Q: What does HISS give for interstitial H near the SiO2/GaN interfaces on both polar faces (0.1 Å deep in a-SiO2 from interface 2 with the (000-1) N face of GaN, coordination 1 N (q = +1), 1 Si (q = -1)) (remark: one site in one model; a metastable level in HSE06; the H stays a proton, with its electrons on the stack's own atoms; the same calculation in HSE06 missed its lab check)?
A: The trap energy ET − EV for the 0/-1 transition, with respect to the GaN valence band is 3.08 eV.